Simulation summary

With TPSS, we obtain for intermetallic Li₂AuSn [F4̄3m] (P = 8 GPa) an electronic DOS in a window of about ±0.2 eV centered on the Fermi energy of 0.230 states/eV per atom and an average Fermi velocity of 11.26 10⁵ m/s.
With PBE, we obtain for boron phosphide [P6̄m2] an electronic DOS in a window of about ±0.2 eV centered on the Fermi energy of 0.309 states/eV per atom, an average Fermi velocity of 14.10 10⁵ m/s and a relative energy vs. the sphalerite-type polymorph of 1302 meV per atom.
Calculations on intermetallic NbRe₂ [I4/mmm] with PBEsol yield an electronic DOS in a window of about ±0.2 eV centered on the Fermi energy of 0.760 states/eV per atom, an average Fermi velocity of 6.335 10⁵ m/s, a Drude ħω_p (rms average over x, y and z) of 8.033 eV, an intraband plasma frequency ωp (E ∥ ab) of 8.287 eV, a c-axis Drude plasma frequency of 7.498 eV and a product of resistivity and electron mean free path, averaged over directions of 5.759 10⁻¹⁶ Ω m².
With PBEsol, we obtain for titanium trialuminide [Cmmm] (same cell size and shape as CuAl₃) an electronic DOS in a window of about ±0.2 eV centered on the Fermi energy of 0.523 states/eV per atom, an average Fermi velocity of 4.705 10⁵ m/s, a Drude ħω_p (rms average over x, y and z) of 5.666 eV and a product of resistivity and electron mean free path, averaged over directions of 9.956 10⁻¹⁶ Ω m².